[PBE+D3(BJ)] Sb2Se2Te (space group R3m), +3% biaxial strain in the (0001) plane, other dimensions held: lowest zone-center optical phonon frequency (negative if imaginary) = 45.73 cm-1
[PET-MAD-S 1.6 (machine-learned potential)] L12 YIn₃: lowest zone-center optical phonon frequency (negative if imaginary) = 87.64 cm-1
[PET-MAD-S 1.6 (machine-learned potential)] Mg2Cd4S3Se3 (space group P3m1): lowest zone-center optical phonon frequency (negative if imaginary) = 25.53 cm-1
[DFT-PBEsol] SrAlSi (space group P-6m2): lowest zone-center optical phonon frequency (negative if imaginary) = 116.1 cm-1
[PET-OMAD-S (machine-learned potential)] PtAg₂Cu₃ (space group Cm): lowest zone-center optical phonon frequency (negative if imaginary) = 65.16 cm-1
[EAM (force field)] CoNiAl2 (space group P4/mmm), +1.2% biaxial strain in the (100) plane: lowest zone-center optical phonon frequency (negative if imaginary) = 166.3 cm-1
[DFT-PBEsol] ScInAlN₃ (space group P3m1): lowest zone-center optical phonon frequency (negative if imaginary) = 131.9 cm-1, relative permittivity εr (electronic contribution, averaged over directions) = 8.224, isotropically averaged refractive index n(λ → ∞) = 2.868, birefringence n∥ − n⊥ relative to the optic axis = -0.004
[r2SCAN+rVV10] 1T-titanium disulphide: lowest zone-center optical phonon frequency (negative if imaginary) = 147.8 cm-1
[MACE-MPA-0 (machine-learned potential)] Al₄P₂BiSb (space group Pmm2), uniaxial strain ε = -1.2% along [010]: lowest zone-center optical phonon frequency (negative if imaginary) = 54.40 cm-1
[PET-OMat-S (machine-learned potential)] SiGe (space group R-3m), uniaxial strain ε = -2% along [11-20]: lowest zone-center optical phonon frequency (negative if imaginary) = 74.60 cm-1
[DFT (r2SCAN)] moly disulfide, ultrathin sheet, in-plane εxx = εyy = +2.4%: lowest zone-center optical phonon frequency (negative if imaginary) = 272.3 cm-1
[PET-OMat-S (machine-learned potential)] magnesium silicon diphosphide (space group P3m1): lowest zone-center optical phonon frequency (negative if imaginary) = 91.34 cm-1